First-principles data

PBEsol on HSE06 geometries gives Tc on Zr's site in monoclinic ZrO2 (P21/c) (charge +1, spin 1, about C1 symmetry, nucleus: Zr with 7 O at 2.04 to 2.28 Å, 3.43 Å from the atom with the most spin) (remark: hardly checked against measurements for such a metal; the isotropic part is numerically unsure by about 3 MHz; the isotropic part lacks core polarization) an isotropic ⁹¹Zr hyperfine coupling a of -6.77 MHz.
PBEsol on HSE06 geometries predicts that a pair made of C incorporated on the O sublattice and Mg incorporated on the Hf sublattice in HfZrO4 (Pc, No. 7) (polar orthorhombic phase, Hf and Zr in alternate (001) planes, charge +1, spin 1/2, on the O site with 2 Hf and 1 Zr at a mean 2.11 Å, about C1 symmetry, nucleus: Zr with 7 O at 2.10 to 2.30 Å, 2.98 Å from the atom with the most spin) (remark: this charge is never the stable one; the isotropic part is numerically unsure by about 3 MHz; the isotropic part lacks core polarization) has an isotropic ⁹¹Zr hyperfine coupling a of -23.1 MHz.
PBEsol on HSE06 geometries predicts that a pair made of Al incorporated on the Si sublattice and an O vacancy in ZrSiO4 (I41/amd, No. 141) (charge 0, spin 1/2, about Cs symmetry, nucleus: Zr with 7 O at 2.07 to 2.25 Å, 3.69 Å from the atom with the most spin) (remark: the isotropic part is numerically unsure by about 3 MHz; the isotropic part lacks core polarization) has an isotropic ⁹¹Zr hyperfine coupling a of -40.6 MHz.